First-principles data

HfO₂ [Pbca, no. 61], neutral vacant hafnium site, cell size N_atoms = 24 by DFT-r2SCAN → total magnetic moment per cell 4 μB, largest on-site spin moment 0.618 μB
GeTiO₃, antimony replacing germanium in a sheet, on 1 of 6 sublattice sites by DFT (LDA) (remark: doubtful) → electron affinity 3.71 eV